Computed values

compound  symmetry  case  method  remark  relative energy taking the P-31m atomic ordering with 67% unlike-species pairs as zero [meV/atom]
TiSn2O6  P-31m  P-31m order with 33% unlike pairs  MACE-MPA-0 (machine-learned potential)  doubtful: a label or description may not fit the structure that was computed  -64.78
Ti2HfTe6  P-31c  -  LDA  doubtful: it includes the strain energy of another functional's geometry  -0.355
HfZr2Se6  P-31m  P-31m order with 33% unlike pairs  rev-vdW-DF2  -  -0.146
Cu2CoLa6Ba3  P-31c  -  HSE06  doubtful: it includes the strain energy of another functional's geometry  -4.321
Hf6C2B  P-31m  P-31m order with 33% unlike pairs  SevenNet-0 (machine-learned potential)  -  0.552
Li2TeF6  P312  -  RPA@r2SCAN  -  69.98
AuPd2Te6  P-31m  P-31m configuration, 33% heteroatomic pairs  WC  doubtful: it includes the strain energy of another functional's geometry  6.050
FeSb2O6  P-31c  -  r²SCAN  doubtful  -7.328
WLi2F6  P312  -  OFR2  doubtful: it includes the strain energy of another functional's geometry  37.70